r2SCAN predicts that ordered In0.25Al0.75P [P-43m, cubic] has a highest infrared-active longitudinal optical mode frequency of 474 cm-1.
r²SCAN+U gives SrVSi2O6 [C2/c] a maximum phonon frequency of 1140 cm-1, a highest LO phonon frequency at Γ of 1116 cm-1, a phonon band centre of 459 cm-1, a Debye temperature θD from the average phonon frequency of 881 K, a largest frequency gap in the phonon band structure of 156 cm-1 and a phonon zero-point energy EZP of 85.4 meV/atom.
r2SCAN predicts that vanadium dodecaberyllide (VBe12) [I4/mmm, tetragonal] (remark: without LO-TO splitting) has a highest Γ-point phonon frequency of 881 cm-1.
r2SCAN predicts that half-Heusler titanium nickel stannide (at 300 K) has a 3rd-order/2nd-order force ratio in percent for thermal displacements with classical statistics of 14, a percent 4-phonon contribution to τ⁻¹ of heat-carrying phonons of 3 and a percentage of κ_lat carried by phonon coherences of 0.00.
HSE06+SOC gives p-type carriers in keutschite (Cu2AgAsS4) a Seebeck coefficient S at T = 600 K and doping concentration 1e+18 cm⁻³ of 630 uV/K, a Seebeck coefficient S at T = 600 K and doping concentration 1e+19 cm⁻³ of 434 uV/K, a Seebeck coefficient S at T = 600 K and doping concentration 1e+20 cm⁻³ of 256 uV/K and a Seebeck coefficient S at T = 600 K and doping concentration 1e+21 cm⁻³ of 120 uV/K.
HSE06+SOC predicts that p-type carriers in RhSbO4 [I41md, tetragonal] has a Seebeck coefficient S at T = 300 K and doping concentration 1e+18 cm⁻³ of 744 uV/K, a Seebeck coefficient S at T = 300 K and doping concentration 1e+19 cm⁻³ of 546 uV/K, a Seebeck coefficient S at T = 300 K and doping concentration 1e+20 cm⁻³ of 349 uV/K and a Seebeck coefficient S at T = 300 K and doping concentration 1e+21 cm⁻³ of 165 uV/K.
r²SCAN+rVV10 gives Tl2TeI2Cl4 [I4/m] a √⟨u_c²⟩ of Tl at 298 K of 0.268 angstrom, a square root of the mean-square displacement (MSD) of Tl along an axis normal to c at 298 K of 0.206 angstrom, a √⟨u_c²⟩ of Te at 298 K of 0.126 angstrom, a square root of the mean-square displacement (MSD) of Te along an axis normal to c at 298 K of 0.146 angstrom, a √⟨u_c²⟩ of I at 298 K of 0.130 angstrom and a square root of the mean-square displacement (MSD) of I along an axis normal to c at 298 K of 0.186 angstrom.
r2SCAN gives tricalcium tellurate (Ca3TeO6) [R-3, rhombohedral] an average on-site IFC (Ca) of 152 N/m, an average on-site IFC (Te) of 742 N/m and an average on-site IFC (O) of 203 N/m.
r2SCAN gives Mn2SrAs2 [I4/mmm, tetragonal] (at 300 K) a lattice thermal conductivity κL of an individual 100 nm crystallite along the a axis of 3.2 W/(m·K), an intragrain lattice thermal conductivity along b for a grain size of 100 nm of 3.2 W/(m·K) and a grain-interior phonon thermal conductivity parallel to c at 100 nm grain size of 1.3 W/(m·K).
r2SCAN predicts that Ag3GeF7 [Cm] (remark: signs depend on the cell's orientation) has a second-harmonic generation coefficient d33 of 9.42 pm/V, a second-harmonic generation coefficient d13 of -5.52 pm/V, a second-harmonic generation coefficient d31 of 3.77 pm/V, a second-harmonic generation coefficient d11 of -1.97 pm/V, a second-harmonic generation coefficient d32 of -1.95 pm/V and a second-harmonic generation coefficient d12 of 1.02 pm/V.
r²SCAN+SOC predicts that holes in Mg3ZnSe4 [P-43m] has a Seebeck coefficient S at T = 900 K and doping concentration 1e+18 cm⁻³ of 748 uV/K, a Seebeck coefficient S at T = 900 K and doping concentration 1e+19 cm⁻³ of 550 uV/K, a Seebeck coefficient S at T = 900 K and doping concentration 1e+20 cm⁻³ of 354 uV/K and a Seebeck coefficient S at T = 900 K and doping concentration 1e+21 cm⁻³ of 176 uV/K.
PBEsol+SOC gives GaAu2Mg [P63/mmc, hexagonal] a ħω_ph at 50% of cumulative ρ(77 K) of 8.3 meV.
r2SCAN gives beta-tin(II) tetraborate a static dielectric constant of 19.
r²SCAN+SOC predicts that p-type carriers in BeMgSe2 [Cm, monoclinic] has a Seebeck coefficient S at T = 300 K and doping concentration 1e+18 cm⁻³ of 497 uV/K, a Seebeck coefficient S at T = 300 K and doping concentration 1e+19 cm⁻³ of 304 uV/K, a Seebeck coefficient S at T = 300 K and doping concentration 1e+20 cm⁻³ of 141 uV/K and a Seebeck coefficient S at T = 300 K and doping concentration 1e+21 cm⁻³ of 59 uV/K.
HSE06 predicts that chromium(III) oxide chloride (CrOCl) [Pmmn, orthorhombic] has a high-frequency dielectric constant of 4.04, a n of 2.01, a birefringence of 0.289, a sub-bandgap reflectance of 0.113 and a high-frequency polarizability α∞ of 5.70 Å³ per formula unit.
r2SCAN gives CuSrN [Pnma, orthorhombic] an average LO phonon energy of 35 meV.